DFT results

1. symmetric tilt boundary on the (10-18) plane of hcp ruthenium, rotation axis [1-210]: r2SCAN (remark: this method missed its lab check) grain boundary energy 1.726 J/m2, excess volume per unit interface area 0.18 Å
2. the Σ53 (6-41)[11-2] symmetric tilt grain boundary in fcc Rh: PBEsol (remark: the same calculation in r2SCAN missed its lab check) grain boundary energy 1.638 J/m2
3. (43-74) twin boundary in WC-type TaN: PBEsol (remark: not checked against measurements; a lower structure may exist) grain boundary energy 3.338 J/m2
4. the asymmetric 61° grain boundary (-7 -1 2)/(-5 3 2) in MnP-type RhSi: RPBE (remark: not checked against measurements; a lower structure may exist) grain boundary energy 1.08 J/m2
5. the Σ65 (810)[001] symmetric tilt grain boundary in diamond-cubic Si: r2SCAN (remark: not checked against measurements) grain boundary energy 0.723 J/m2, interfacial excess volume per unit area 0.10 Å
6. the Σ3 (55-4)/(-1-18)[1-10] asymmetric tilt grain boundary in fcc Cu: r2SCAN (remark: this method missed its lab check) grain boundary energy 0.68 J/m2, excess volume per unit interface area 0.17 Å
7. [010](302) symmetrical tilt boundary in rutile-type TiO2: r2SCAN (remark: not checked against measurements; may depend on the cell's size; a lower structure may exist; the boundary is a wide layer) grain boundary energy 1.169 J/m2, interfacial excess volume per unit area 0.59 Å
8. 33.3°[111] (-1 7 -6)/(-2 3 -1) ATGB in fcc Ir: PBEsol (remark: not checked against measurements) grain boundary energy 2.1 J/m2
9. Σ33 (714)[11-2] symmetric tilt grain boundary in CsCl-type NiAl: r2SCAN (remark: not checked against measurements) grain boundary energy 1.336 J/m2, interfacial excess volume per unit area 0.35 Å
10. the Σ19 (532)[-111] symmetric tilt grain boundary in fcc Al: PBEsol (remark: the same calculation in r2SCAN missed its lab check) grain boundary energy 0.559 J/m2
11. Σ65 (970)[001] symmetric tilt grain boundary in bcc W: RPBE (remark: the same calculation in r2SCAN missed its lab check) grain boundary energy 1.825 J/m2
12. Σ5 (210)[001] symmetric tilt grain boundary in CsCl-type RuAl: r2SCAN (remark: not checked against measurements) grain boundary energy 1.198 J/m2, excess volume per unit interface area 0.22 Å
13. the Σ3 (112)[1-10] symmetric tilt grain boundary in rock-salt HfN: r2SCAN (remark: not checked against measurements) grain boundary energy 1.732 J/m2, interfacial excess volume per unit area 0.78 Å
14. Σ43 (335)[1-10] symmetric tilt grain boundary in fcc Ag: r2SCAN (remark: this method missed its lab check; a lower structure may exist; may depend on the cell's size) grain boundary energy 0.387 J/m2, excess volume per unit interface area 0.12 Å
15. asymmetric 26.5° grain boundary (7 -12 4)/(-13 -6 2) (Σ19) in fluorite CoSi2: RPBE (remark: not checked against measurements) grain boundary energy 0.94 J/m2
16. the Σ57 (774)[1-10] symmetric tilt grain boundary in bcc Ta: RPBE (remark: the same calculation in r2SCAN missed its lab check) grain boundary energy 1.384 J/m2
17. Σ25(534)[11-2] symmetric tilt GB in bcc Nb: PBEsol (remark: the same calculation in r2SCAN missed its lab check; may depend on the cell's size) grain boundary energy 1.129 J/m2
18. asymmetric 48.2° grain boundary (5 -7 1)/(-1 -1 1) (Σ15) in L12 Al3Sc: PBEsol (remark: not checked against measurements) grain boundary energy 1.08 J/m2
19. the Σ29 (423)[11-2] symmetric tilt grain boundary in CsCl-type RhAl: RPBE (remark: not checked against measurements) grain boundary energy 1.364 J/m2
20. (334) symmetric tilt boundary with tilt axis [1-10] in C11b WSi2: r2SCAN (remark: not checked against measurements) grain boundary energy 2.135 J/m2, excess volume per unit interface area 0.42 Å
21. the (221) twin boundary in MnP-type NiSi: r2SCAN (remark: not checked against measurements; a lower structure may exist) grain boundary energy 1.107 J/m2, excess volume per unit interface area 0.17 Å
22. asymmetric 33.6° grain boundary (-2 -13 5)/(-3 -3 2) (Σ33) in CsCl-type IrAl: PBEsol (remark: not checked against measurements; a lower structure may exist) grain boundary energy 1.45 J/m2
23. Σ11 (441)/(-2-25)[1-10] asymmetric tilt grain boundary in bcc Mo: r2SCAN (remark: this method missed its lab check) grain boundary energy 2.193 J/m2, excess volume per unit interface area 0.26 Å
24. (103) TB in C54 TiSi2, with a the shortest axis and c the longest: PBEsol (remark: not checked against measurements) grain boundary energy 0.758 J/m2